B20 chromium monosilicide, (111) plane strained biaxially by +1.5%
functional: LAK
remark: doubtful: the average over energy may be far from the value at the Fermi level itself, and can even change the other way
density of electronic states g(E) within roughly 0.2 eV on either side of the Fermi level: 0.929 states/eV per atom

Ag3Cu5 in P2/m, -1.5% biaxial strain in the (001) plane
functional: hybrid DFT (HSE06)
remark: doubtful: the k-mesh, or the interpolation on it, may be too coarse
density of electronic states g(E) within roughly 0.2 eV on either side of the Fermi level: 0.223 states/eV per atom

intermetallic RuNiAl in Cmcm
functional: r²SCAN+rVV10
density of electronic states g(E) within roughly 0.2 eV on either side of the Fermi level: 0.861 states/eV per atom

niobium disulphide (NbS$_2$) in R$\bar{3}$m, ε$_{biax}$ = +2.4% in the (0001) plane, all other strains zero
functional: rev-vdW-DF2
density of electronic states g(E) within roughly 0.2 eV on either side of the Fermi level: 0.710 states/eV per atom
average Fermi velocity: 3.920 10⁵ m/s

intermetallic MgNbCo$_2$ in Fm$\bar{3}$m
functional: LAK
density of electronic states g(E) within roughly 0.2 eV on either side of the Fermi level: 0.888 states/eV per atom
average Fermi velocity: 2.461 10⁵ m/s
DOS spin polarization near E$_F$: -24.35 %
maximum site-projected spin moment: 1.307 μ_B

TaCo2 in Fd-3m, at 6 GPa
functional: HISS
density of electronic states g(E) within roughly 0.2 eV on either side of the Fermi level: 0.612 states/eV per atom
DOS spin polarization near E$_F$: 10.79 %
maximum site-projected spin moment: 1.629 μ_B

Hf2Co2Zn in Immm
functional: DFT (r2SCAN)
density of electronic states g(E) within roughly 0.2 eV on either side of the Fermi level: 0.795 states/eV per atom

intermetallic TaPd$_6$Zn in P4/mmm, 6 GPa
functional: hybrid DFT (HSE06)
remark: doubtful
density of electronic states g(E) within roughly 0.2 eV on either side of the Fermi level: 0.220 states/eV per atom

CaInZnSi$_2$ (calcium indium zinc silicide) in I$\bar{4}$m2
functional: DFT (LDA)
density of electronic states g(E) within roughly 0.2 eV on either side of the Fermi level: 0.320 states/eV per atom

Ru3CoAl4 in I4/mmm, +1% biaxial strain in the (110) plane
functional: vdW-DF3-opt1
density of electronic states g(E) within roughly 0.2 eV on either side of the Fermi level: 0.675 states/eV per atom

V$_2$CrS$_4$Se$_2$ in P3m1, ε$_{biax}$ = +2.25% in the (0001) plane, all other strains zero
functional: r²SCAN+rVV10
density of electronic states g(E) within roughly 0.2 eV on either side of the Fermi level: 0.356 states/eV per atom
DOS spin polarization near E$_F$: 23.21 %
maximum site-projected spin moment: 2.414 μ_B

SrNbF6 in Fm-3m
functional: DFT (PBEsol)
density of electronic states g(E) within roughly 0.2 eV on either side of the Fermi level: 1.741 states/eV per atom

MgTiAg4 in Cmmm, -1.5% uniaxial strain along [100]
functional: DFT (r2SCAN)
density of electronic states g(E) within roughly 0.2 eV on either side of the Fermi level: 0.429 states/eV per atom
E$_{strained}$ − E$_{unstrained}$: 1.878 meV per atom
uniaxial stress σ (positive in tension): -2.471 GPa

1T-titanium(IV) sulfide, +3% shear, axes [1$\bar{1}$00] and [11$\bar{2}$0]
functional: DFT (LDA)
density of electronic states g(E) within roughly 0.2 eV on either side of the Fermi level: 0.224 states/eV per atom
average Fermi velocity: 3.733 10⁵ m/s
E$_{strained}$ − E$_{unstrained}$: 3.078 meV per atom
τ$_{shear}$: 1.877 GPa

Lu5FeAg4 in P4/mmm, on the lattice of Sc5FeAg4
functional: DFT (PBEsol)
density of electronic states g(E) within roughly 0.2 eV on either side of the Fermi level: 0.609 states/eV per atom

PdPt$_2$SbTe in P2$_1$/m
functional: hybrid DFT (HSE06)
remark: doubtful: the cells may differ in a second way, such as a distortion that only some of them made, so their differences needn't come from the stated change
density of electronic states g(E) within roughly 0.2 eV on either side of the Fermi level: 0.317 states/eV per atom